{"compound": "Tl₄Se₃S", "space_group": "Fmm2, No. 42", "method": "PET-OMat-S (machine-learned potential)", "cell volume per atom [Å³/atom]": 29.8}
{"compound": "Nb₂RhGa(1 1 0)", "space_group": "Pmmm, No. 47", "system": "9.3-Å-thick slab", "method": "PW91", "work function φ [eV]": 4.67}